crystal & space group & method & G-modulus [GPa] & Young's modulus [GPa] \\
\hline
Rh-Pt compound RhPt5 & C2/m, No. 12 & r2SCAN meta-GGA & 84.1 & 227 \\
Nb6Fe7 mu phase & - & r2SCAN meta-GGA & 91 & 233 \\